First-principles data

DD-PBE0 on HSE06 geometries run on zinc-blende Si0.5Ge0.5 (F-43m), Ni on the Si site, an ordered alloy, charge +1, spin 1/2, about C3v symmetry, nucleus: Si with 4 Ge at 2.40 Å, 7.86 Å from the atom with the most spin, mean of 3 alike (remark: sensitive to the k-mesh) finished: net spin within the atom's Voronoi cell = 0.008 electrons
r²SCAN on HSE06 geometries run on monoclinic HfO2 (P2_1/c), Sr on the Hf site paired with H in an interstitial position, charge 0, spin 1/2, about C1 symmetry, nucleus: Hf with 7 O at 2.03 to 2.28 Å, 3.91 Å from the atom with the most spin (remark: this charge is never the stable one; the isotropic part lacks core polarization) finished: isotropic hyperfine coupling constant of ¹⁷⁷Hf = 6.00 MHz, axial part (A∥ − A_iso)/2 of the ¹⁷⁷Hf hyperfine tensor = 3.53 MHz
PBEsol on rescaled r²SCAN geometries run on Ni2Si (Pnma), freestanding 0.74 nm thick membrane with (010) surface orientation, made, 4 atomic layers, 300 K, current along [001] (remark: not checked against measurements) finished: width-normalized ballistic conductance at ΔE_F = -0.2 eV = 4.69 G₀/nm, width-normalized ballistic conductance at ΔE_F = -0.1 eV = 4.77 G₀/nm, width-normalized ballistic conductance at ΔE_F = +0.1 eV = 6.77 G₀/nm, width-normalized ballistic conductance at ΔE_F = +0.2 eV = 6.96 G₀/nm
rev-vdW-DF2 run on C2H4(ads) → 2 CH2(ads) on Ir(100) (remark: this method missed its lab check) finished: E_a from the adsorbed reactant = 1.13 eV, E_TS relative to the gas-phase reactant = -0.55 eV
r²SCAN+rVV10 on rescaled r²SCAN geometries run on Mo2C (Pbcn), N_i diffusion, at rest N takes a site of C and pushes that atom out (remark: not checked against measurements; the lowest interstitial has a host atom off its site, which may take a high barrier to reach; in the undisturbed crystal it would dissolve less, bind to vacancies more strongly and perhaps move faster; reaching this path from the most stable site may cost more) finished: activation barrier for 3D migration neglecting zero-point vibrational energy = 2.52 eV, 3D diffusion barrier with r2SCAN zero-point correction = 2.54 eV
binary-encounter-Bethe (BEB) theory on Hartree-Fock orbitals with an ωB97M-V threshold run on gaseous HfCl3(OSiH3), name: trichloro(siloxo)hafnium (remark: not checked against measurements) finished: Maxwellian-averaged ionization rate coefficient at an electron temperature of 2 eV = 2.2e-16 m³/s
r2SCAN meta-GGA run on In2O3 (Ia-3) with Nb on 1.56% of the In sites (4.8×10²⁰ cm⁻³), periodic array of neutral dopants, site beside 6 O, at the undoped r2SCAN lattice, site symmetry 2, no spin-orbit coupling (remark: not checked against measurements) finished: number of delocalised electrons contributed per dopant = 2
HSE06 ΔSCF on r²SCAN+rVV10 geometries run on hydroxylated wurtzite ZnO(0001), with 5.6 bridging OH per nm², C atom (bonded to 3 H and C; C-C 1.50 Å) of intact adsorbed acetylacetone (enol), coverage 0.92 per nm² (remark: the slab has an unscreened polarization field; the slab's own field lowers the top's lines by roughly 0.2 eV against the substrate's; at best metastable, as a reacted form is lower; a bond of the surface opens) finished: C 1s binding energy (referenced to the vacuum level of the adsorbate-free surface, calibrated to one measured line) = 288.49 eV
DD-PBE0 on HSE06 geometries run on cubic Y2O3 (Ia-3), Sb on Y's site, charge +1, spin 1/2, on the Y site with 6 O at a mean 2.28 Å, about C3 symmetry, nucleus: Y with 6 O at 2.24 to 2.33 Å, 4.01 Å from the atom with the most spin, mean of 3 alike (remark: this charge is never the stable one; the isotropic part lacks core polarization) finished: isotropic HFCC of ⁸⁹Y = -2.23 MHz, ⁸⁹Y uniaxial hyperfine constant (A∥ − a_iso)/2 = -0.31 MHz
r²SCAN + transition-state theory run on H interstitial in 1:2:1 (In:Ga:Zn) amorphous In-Ga-Zn oxide, 171-atom sample no. 6 (remark: a learned potential made the glass; the activation energy is too high, to judge by measurements) finished: E_a of defect diffusion in charge state +1, 100–400 °C = 0.85 eV, Arrhenius pre-exponential of the diffusivity as log10(D_0 in cm²/s), q = +1, T = 100–400 °C = -2.2
rev-vdW-DF2 run on scission of surface-bound SiH2N(CH3)2 into surface-bound N(CH3)2 and SiH2 on the Co/Si termination of CoSi2(110) (remark: not checked against measurements) finished: ΔE_rxn (species adsorbed separately) = -0.25 eV
r²SCAN+rVV10 run on amorphous SiO2 presenting 1.4 free OH per nm², ligand transfer O* + PF5 → O-PF4* + F*, which hands F to a top Si atom (originally bonded to 4 O), 1.45 nm² cell (remark: not checked against measurements; one patch of a glass that a learned potential made; the site is in a strained three-membered ring; the surface is metastable, as it has a lower form) finished: E_a from the adsorbed state = 0.39 eV, saddle-point energy relative to the separated reactants = -0.23 eV, overall activation barrier (maximum energy increase from any state to a subsequent one) = 0.39 eV